CsCl-type LaIn (space group Pm-3m), r2SCAN structure by LAK + Boltzmann transport with a constant mean free path (remark: the same calculation in r2SCAN missed its lab check; the lattice has imaginary phonons at 295 K in one or more functionals; the mean Hall coefficient's sign depends on the scattering that is assumed) → low-field Hall coefficient R<sub>0</sub> at T = 295 K 6.22 ×10⁻¹⁰ m³/C
h-BN (space group P63/mmc), interstitial Ru, in the growth that favours it most, with chemical potentials relative to the elements of 0 eV for Ru by r²SCAN+rVV10 with HSE06 band edges (remark: a lower state may be missing; not checked against measurements) → energy of formation for net charge +1 with the electron chemical potential at the VBM 2.20 eV, energy of formation for net charge 0 with the electron chemical potential at the VBM 4.90 eV, energy of formation for net charge -1 with the electron chemical potential at the VBM 9.51 eV, energy of formation for net charge -2 with the electron chemical potential at the VBM 14.42 eV, formation energy with the Fermi level at midgap 4.90 eV
polar orthorhombic (Pca21) Hf<sub>0.5</sub>Zr<sub>0.5</sub>O<sub>2</sub> with Gd on 3.12% of the cation sites and F on 1.56% of the anion sites, zero stress, single Zr<sub>16</sub>Hf<sub>15</sub>GdO<sub>63</sub>F SQS cell, homogeneous polarization switching with polar and spacer layers interchanged by DFT (PBEsol) (remark: not checked against measurements) → total energy change on polarization reversal with the dopant configuration frozen 15.6 meV per formula unit, spontaneous polarisation along c, taken as half the switched charge 52.8 μC cm⁻²
amorphous ternary oxide containing indium and zinc in a mole ratio of 1 to 1, O atom (bonded to 3 In and 1 Zn; 2.72 Å from the defect) at an O vacancy holding two H (charge 0; as two H on metals; the missing O was bonded to 4 In; nearest metals In at 2.1 Å, In at 2.1 Å, In at 2.3 Å, In at 2.5 Å and In at 3.5 Å) by HSE06 on r²SCAN geometries (remark: such values missed their lab check; a learned potential made the glass; includes a lasting rearrangement of the glass; the sign means little, as η is near 1) → electric quadrupole coupling constant C_Q of the O-17 nucleus 1.72 MHz
B2 ScRu (space group Pm-3m, cubic), at the r2SCAN equilibrium geometry by PBEsol + Boltzmann transport with a constant relaxation time (remark: the same calculation in r2SCAN missed its lab check on Hall coefficients for a constant mean free path) → low-field Hall coefficient R<sub>0</sub> at T = 295 K 0.458 ×10⁻¹⁰ m³/C
baddeleyite (ZrO<sub>2</sub>), Cl-F pair (ClO–FO), most stable geometry for each charge state by DD-r²SCAN (remark: the supercell may bias an open shell's anisotropy; not checked against measurements) → slope of defect formation energy vs. (001) biaxial tensile strain, charge state +1, Fermi level at VBM -202 meV/%, strain derivative of the defect formation energy under uniaxial tension along [100], charge state +1, Fermi level at the VBM 19 meV/%
a-InGaZnO (In:Ga:Zn = 4:1:1), Ga atom (bonded to 5 O; 3.79 Å from the defect) at an O vacancy holding one H (charge -1; as H on metal; the missing O was bonded to 2 In and 1 Ga; nearest metals In at 1.7 Å, In at 1.8 Å, In at 2.1 Å, In at 3.0 Å and In at 3.6 Å) by HSE06 on r²SCAN geometries (remark: such values missed their lab check; a learned potential made the glass; it may ionize in a larger cell; metals trap two of the electrons, and in HSE06 such forms are almost never as stable as charge +1) → nuclear quadrupole coupling constant C_Q of ⁷¹Ga -6.8 MHz
amorphous WO<sub>3</sub> with 4.1 OH/nm² (model of the native oxide on W), reaction O-H* + HfCp2Me2 → O-Hf(C5H5)2Me* + CH4 (HfCp2Me2 = bis(cyclopentadienyl)dimethylhafnium), cell footprint 1.46 nm² by r²SCAN+rVV10 (remark: one patch of a glass that a learned potential made) → d<sub>TS</sub>(H–C) of the bond formed in the reaction 1.54 Å, d<sub>TS</sub>(Hf–O) of the bond formed in the reaction 3.42 Å, O–H separation at the saddle point for the bond that breaks 1.11 Å, Hf–C separation at the saddle point for the bond that breaks 2.32 Å, lower bound on the magnitude of the imaginary vibrational frequency at the transition state 269 cm⁻¹, zero-point energy of the transition state less that of the separated reactants -0.03 eV